Simulation summary

hybrid DFT (HSE06) gives Li3AgH4Se4 in #3 an energy of formation of -0.6 eV per atom. r2SCAN+D3(BJ) gives YAl2B5N8 in #156 an energy of formation of -0.4 eV per atom.